Calculated properties

- CuPO4 (space group C2/c): DFT (r2SCAN) electron occupation of the 3d subshell per copper atom 9.0, Cu 3d-band center vs. VBM (occupied states) -2.69 eV, electron occupation of the 3p subshell per phosphorus atom 1.0, P 3p-band center vs. VBM (occupied states) -5.25 eV, electron occupation of the 2p subshell per oxygen atom 5.0, O 2p-band center vs. VBM (occupied states) -3.10 eV
- orthorhombic Pt14PdGe (space group Cmmm, #65): DFT (r2SCAN) electron occupation of the 4p subshell per germanium atom 2.6, germanium 4p band centre (filled states only, Fermi level at zero) -4.94 eV
- monoclinic V2Y5O12 (space group C2/m, #12): r2SCAN+U electron occupation of the 4d subshell per yttrium atom 1.1, Y 4d-band center vs. VBM (occupied states) -3.14 eV, electron occupation of the 3d subshell per vanadium atom 2.9, V 3d-band center vs. VBM (occupied states) -4.13 eV, electron occupation of the 2p subshell per oxygen atom 4.9, O 2p-band center vs. VBM (occupied states) -2.85 eV
- orthorhombic In2PtLa (space group Cmcm, #63): DFT (r2SCAN) electron occupation of the 5s subshell per indium atom 1.1, indium 5s band centre (filled states only, Fermi level at zero) -5.84 eV, electron occupation of the 5p subshell per indium atom 2.1, indium 5p band centre (filled states only, Fermi level at zero) -2.73 eV
- triclinic C12H14CoN4O5Se2 (space group P-1, #2): r2SCAN+rVV10 electron occupation of the 2p subshell per nitrogen atom 3.0, N 2p-band center vs. VBM (occupied states) -5.51 eV, electron occupation of the 1s subshell per hydrogen atom 0.5, H 1s-band center vs. VBM (occupied states) -7.52 eV, electron occupation of the 4p subshell per selenium atom 4.3, Se 4p-band center vs. VBM (occupied states) -1.72 eV
- orthorhombic Ir4WV3 (space group Pmmm, #47): DFT (r2SCAN) electron occupation of the 3d subshell per vanadium atom 3.9, vanadium 3d band centre (filled states only, Fermi level at zero) -2.03 eV, electron occupation of the 5d subshell per tungsten atom 4.9, tungsten 5d band centre (filled states only, Fermi level at zero) -3.26 eV, electron occupation of the 5d subshell per iridium atom 7.9, iridium 5d band centre (filled states only, Fermi level at zero) -3.55 eV
- Fe2ScF9 (space group P-3m1): r2SCAN+U electron occupation of the 3d subshell per iron atom 5.5, Fe 3d-band center vs. VBM (occupied states) -4.53 eV, electron occupation of the 3d subshell per scandium atom 1.0, Sc 3d-band center vs. VBM (occupied states) -2.24 eV, electron occupation of the 2p subshell per fluorine atom 5.7, F 2p-band center vs. VBM (occupied states) -1.58 eV
- tetragonal Zn4PtLa2Ge3 (space group P-4m2, #115): DFT (r2SCAN) electron occupation of the 5d subshell per lanthanum atom 2.4, lanthanum 5d band centre (filled states only, Fermi level at zero) -2.76 eV, electron occupation of the 4f subshell per lanthanum atom 0.2, lanthanum 4f band centre (filled states only, Fermi level at zero) -1.88 eV, electron occupation of the 5d subshell per platinum atom 9.1, platinum 5d band centre (filled states only, Fermi level at zero) -3.09 eV
- cubic Sc4Mn3LaO12 (space group Im-3, #204): r2SCAN+U electron occupation of the 3d subshell per scandium atom 1.2, Sc 3d-band center vs. VBM (occupied states) -2.54 eV, electron occupation of the 2p subshell per oxygen atom 5.0, O 2p-band center vs. VBM (occupied states) -2.03 eV
- monoclinic Pd2Sr2As (space group C2/m, #12): r2SCAN+rVV10 electron occupation of the 4d subshell per palladium atom 9.6, palladium 4d band centre (filled states only, Fermi level at zero) -2.78 eV, electron occupation of the 4s subshell per arsenic atom 1.7, arsenic 4s band centre (filled states only, Fermi level at zero) -11.10 eV, electron occupation of the 4p subshell per arsenic atom 4.2, arsenic 4p band centre (filled states only, Fermi level at zero) -2.96 eV
- triclinic Tb2CoS2O14Te2 (space group P-1, #2): r2SCAN+U electron occupation of the 5d subshell per terbium atom 1.1, Tb 5d-band center vs. VBM (occupied states) -4.12 eV, electron occupation of the 3d subshell per cobalt atom 7.2, Co 3d-band center vs. VBM (occupied states) -2.27 eV, electron occupation of the 5s subshell per tellurium atom 1.3, Te 5s-band center vs. VBM (occupied states) -8.33 eV
- Rb2CuCl2F4 (space group I4/mmm): DFT (r2SCAN) electron occupation of the 2p subshell per fluorine atom 5.7, F 2p-band center vs. VBM (occupied states) -2.66 eV
- monoclinic TiP4O12 (space group C2/c, #15): DFT (r2SCAN) electron occupation of the 3d subshell per titanium atom 1.9, Ti 3d-band center vs. VBM (occupied states) -4.63 eV, electron occupation of the 3p subshell per phosphorus atom 1.1, P 3p-band center vs. VBM (occupied states) -6.35 eV, electron occupation of the 2p subshell per oxygen atom 4.9, O 2p-band center vs. VBM (occupied states) -3.64 eV
- monoclinic Co2Y3La2 (space group C2/m, #12): DFT (r2SCAN) electron occupation of the 5d subshell per lanthanum atom 2.4, lanthanum 5d band centre (filled states only, Fermi level at zero) -1.50 eV, electron occupation of the 4f subshell per lanthanum atom 0.2, lanthanum 4f band centre (filled states only, Fermi level at zero) -1.75 eV, electron occupation of the 4d subshell per yttrium atom 1.9, yttrium 4d band centre (filled states only, Fermi level at zero) -1.61 eV
- tetragonal ZnRh4Ca2Ge3 (space group P-4m2, #115): DFT (r2SCAN) electron occupation of the 4d subshell per rhodium atom 8.6, rhodium 4d band centre (filled states only, Fermi level at zero) -2.74 eV, electron occupation of the 3d subshell per zinc atom 10, zinc 3d band centre (filled states only, Fermi level at zero) -7.39 eV, electron occupation of the 4s subshell per germanium atom 1.5, germanium 4s band centre (filled states only, Fermi level at zero) -9.35 eV
- monoclinic URb2O2I4 (space group C2/m, #12): r2SCAN+rVV10 electron occupation of the 2p subshell per oxygen atom 4.2, O 2p-band center vs. VBM (occupied states) -3.73 eV, electron occupation of the 5p subshell per iodine atom 5.4, I 5p-band center vs. VBM (occupied states) -1.15 eV
- monoclinic PdTeSe (space group P21/m, #11): DFT (r2SCAN) electron occupation of the 4p subshell per selenium atom 4.4, selenium 4p band centre (filled states only, Fermi level at zero) -3.32 eV
- rhombohedral Am6NpO12 (space group R-3, #148): r2SCAN+U electron occupation of the 5f subshell per americium atom 6.2, americium 5f band centre (filled states only, Fermi level at zero) -1.02 eV, electron occupation of the 2p subshell per oxygen atom 4.7, oxygen 2p band centre (filled states only, Fermi level at zero) -4.07 eV
- Sc2ZrAl (space group I-4m2): DFT (r2SCAN) electron occupation of the 3d subshell per scandium atom 1.8, scandium 3d band centre (filled states only, Fermi level at zero) -1.21 eV, electron occupation of the 4d subshell per zirconium atom 3.3, zirconium 4d band centre (filled states only, Fermi level at zero) -1.25 eV, electron occupation of the 3p subshell per aluminum atom 2.6, aluminum 3p band centre (filled states only, Fermi level at zero) -2.00 eV
- Hf3Fe2 (space group P4/mmm): DFT (r2SCAN) electron occupation of the 5d subshell per hafnium atom 3.1, hafnium 5d band centre (filled states only, Fermi level at zero) -2.00 eV, electron occupation of the 3d subshell per iron atom 6.9, iron 3d band centre (filled states only, Fermi level at zero) -1.53 eV
- monoclinic Nb2SrFr2O7 (space group C2/m, #12): DFT (r2SCAN) electron occupation of the 4d subshell per niobium atom 2.6, Nb 4d-band center vs. VBM (occupied states) -3.55 eV, electron occupation of the 2p subshell per oxygen atom 5.0, O 2p-band center vs. VBM (occupied states) -2.12 eV
- cubic SnPtPdRh (space group F-43m, #216): DFT (r2SCAN) electron occupation of the 5s subshell per tin atom 1.3, tin 5s band centre (filled states only, Fermi level at zero) -8.49 eV, electron occupation of the 5p subshell per tin atom 2.5, tin 5p band centre (filled states only, Fermi level at zero) -4.51 eV
- orthorhombic RuLaB2 (space group Cmcm, #63): DFT (r2SCAN) electron occupation of the 2p subshell per boron atom 2.4, boron 2p band centre (filled states only, Fermi level at zero) -4.90 eV
- Li3PuS4 (space group P2/c): DFT (r2SCAN) electron occupation of the 6d subshell per plutonium atom 2.7, electron occupation of the 5f subshell per plutonium atom 5.0, Pu 5f-band center vs. VBM (occupied states) -1.41 eV, electron occupation of the 3p subshell per sulfur atom 4.7, S 3p-band center vs. VBM (occupied states) -1.77 eV
- monoclinic SnPb3Cl8 (space group C2, #5): r2SCAN+rVV10 electron occupation of the 3p subshell per chlorine atom 5.5, Cl 3p-band center vs. VBM (occupied states) -2.29 eV
- trigonal WScAcO6 (space group P-31c, #163): DFT (r2SCAN) electron occupation of the 3d subshell per scandium atom 1.2, Sc 3d-band center vs. VBM (occupied states) -2.44 eV, electron occupation of the 6d subshell per actinium atom 0.9, Ac 6d-band center vs. VBM (occupied states) -2.63 eV, electron occupation of the 5f subshell per actinium atom 0.4, Ac 5f-band center vs. VBM (occupied states) -1.91 eV
- Ti3IrTe6 (space group R-3): DFT (r2SCAN) electron occupation of the 5p subshell per tellurium atom 4.3, tellurium 5p band centre (filled states only, Fermi level at zero) -3.58 eV
- monoclinic C12H10CdCl2N6S2 (space group P2/c, #13): r2SCAN+rVV10 electron occupation of the 4d subshell per cadmium atom 10, Cd 4d-band center vs. VBM (occupied states) -7.37 eV, electron occupation of the 2p subshell per carbon atom 2.4, C 2p-band center vs. VBM (occupied states) -5.59 eV, electron occupation of the 2p subshell per nitrogen atom 3.2, N 2p-band center vs. VBM (occupied states) -5.04 eV
- Rb3Ag2CdCl9 (space group P-3m1): r2SCAN+rVV10 electron occupation of the 3p subshell per chlorine atom 5.6, chlorine 3p band centre (filled states only, Fermi level at zero) -2.34 eV
- orthorhombic Cu2GeS3 (space group Fdd2, #43): DFT (r2SCAN) electron occupation of the 3d subshell per copper atom 9.7, Cu 3d-band center vs. VBM (occupied states) -2.29 eV, electron occupation of the 4s subshell per germanium atom 1.3, Ge 4s-band center vs. VBM (occupied states) -10.95 eV, electron occupation of the 4p subshell per germanium atom 2.2, electron occupation of the 3p subshell per sulfur atom 4.7
- rhombohedral Al3CrLa2 (space group R-3m, #166): DFT (r2SCAN) electron occupation of the 3p subshell per aluminum atom 2.1, aluminum 3p band centre (filled states only, Fermi level at zero) -2.55 eV
- orthorhombic InAsO3 (space group Pnma, #62): DFT (r2SCAN) electron occupation of the 4p subshell per arsenic atom 1.7, As 4p-band center vs. VBM (occupied states) -4.18 eV, electron occupation of the 2p subshell per oxygen atom 4.9, O 2p-band center vs. VBM (occupied states) -3.65 eV